DFT results

Ge7C in Pm, Al substituting for Ge (site 3 of 7), 1 in 28
functional: GFN1-xTB (tight binding)
density of states within about 0.4 eV of the Fermi level: 0.296 states/eV per atom

D019 Ti3Sn, Ni_{Sn} center, 1 in 6
functional: optB88-vdW
substitution energy: 1.12 eV

Cd5Zn2Te7 in R3m, Bi_{Te} center (site 5 of 7), 1 in 21
functional: r2SCAN
lattice constant a: 4.533 Å
lattice constant c: 78.77 Å
mean distance from the doped site to its 4 nearest neighbours: 2.839 Å
change in volume per atom: 0.221 %

YScS3 in Cmcm
functional: PET-OMat-S (machine-learned potential)
bulk modulus: 81 GPa

(10-10) Ta3V3Rh2 surface in R32, 10.0 Å film
functional: HSE06
remark: doubtful: it includes the strain energy of another functional's geometry
surface energy: 3.12 J/m²

magnesium telluride in R3m
functional: r2SCANh
calculated widest gap near the Fermi level: 3.656 eV
calculated gap between filled and empty levels: 3.656 eV
experiment: MgTe (phase not stated): band gap = 3.6 eV

RuGaF6 in R-3, neutral Li interstitial, 32-atom cell
functional: r2SCAN
net spin moment of the cell: 3 μB
largest spin moment on one atom: 0.553 μB

BaSr4Ta4O15 in P3m1
functional: SevenNet-l3i5 (machine-learned potential)
energy of formation: -3.03 eV per atom

Co2Zn2Ga in P4/mbm
functional: PET-OMat-S (machine-learned potential)
elastic constant C44: 66.31 GPa
Poisson's ratio (Hill average): 0.311
longitudinal speed of sound in a polycrystal: 5.053 km/s
transverse speed of sound in a polycrystal: 2.649 km/s
elastic Debye temperature: 370.8 K

ordered Hf2.5Zr0.5Ir2Cu in C2/m
functional: r2SCAN
energy of formation: -0.78 eV per atom

PdIn2 in C2/m, Ge_{In} center (11-fold site), 1 in 24
functional: optB88-vdW
remark: doubtful: it includes the strain energy of another functional's geometry
substitution energy: 0.38 eV

HfCoSi3 in Cmmm
functional: PET-OMat-S (machine-learned potential)
bulk modulus: 151 GPa